First-principles data

Task: estimate the r2SCAN result for the (101) surface of NbIr4Al5 [P4/mmm] (8.7 Å film).
Answer: ⟨d_NN⟩ 2.513 Å, extent of the slab's atomic coordinates along the surface normal 7.926 Å and shortest interatomic contact 2.444 Å

Q: What does r2SCAN give for the (110) surface of Ti2Ag5 [I4/mmm] (6.1 Å film)?
A: The ⟨d_NN⟩ is 2.814 Å, the extent of the slab's atomic coordinates along the surface normal is 4.166 Å and the shortest interatomic contact is 2.722 Å.

Task: estimate the r2SCAN result for the (11-20) surface of V2CGe [R3m] (7.4 Å film).
Answer: ⟨d_NN⟩ 2.101 Å, extent of the slab's atomic coordinates along the surface normal 5.943 Å and shortest interatomic contact 1.905 Å

Q: What does PBEsol give for the (110) surface plane of Hf5MnFe4 [P4/mmm] (8.8 Å thick film)?
A: The ⟨d_NN⟩ is 2.606 Å, the extent of the slab's atomic coordinates along the surface normal is 6.674 Å and the shortest interatomic contact is 2.544 Å.